formula & symmetry & functional & remark & magnetic moment per atom [μB per atom] \\
\hline
Ti₁₅VO₂₄ & P1 & hybrid DFT (HSE06) & - & 0.03 \\
Li2PbSiO4 & I-42m & DFT (r2SCAN) & - & 0.00 \\
PdBe5 & F-43m & DFT (r2SCAN) & - & 0.00 \\
La5Si3 & P63/mcm & DFT (r2SCAN) & - & 0.31 \\
Mn2GaO2(BO3) & Pbam & r2SCAN+U & - & 0.00 \\
Ca₃YNi₈ & R3m & DFT (r2SCAN) & the magnetic order is undecided & 0.11 \\
HfMo₂ & P6₃/mmc & DFT (r2SCAN) & - & 0.00 \\
BaV4O9 & P4/n & r2SCAN+U & - & 0.00 \\
SrZrN₂ & R3̄m & DFT (r2SCAN) & - & 0.00 \\
Dy₂OsGa₃ & P6₃/mmc & DFT (r2SCAN) & 4f moments left out & 0.00 \\
K₂NaAlAs₂ & Ibam & DFT (r2SCAN) & - & 0.00 \\
Gd4SnSe3 & I4/mmm & hybrid DFT (HSE06) & the magnetic order is undecided & 0.00 \\
Pd3Te8 & R-3m & DFT (r2SCAN) & - & 0.00 \\
C15 LaOs2 & Fd-3m & DFT (r2SCAN) & - & 0.00 \\
quadruple perovskite YCu₃Cr₄O₁₂ & - & r2SCAN+U & - & 0.30 \\
rock-salt CdO & - & DFT (r2SCAN) & - & 0.00 \\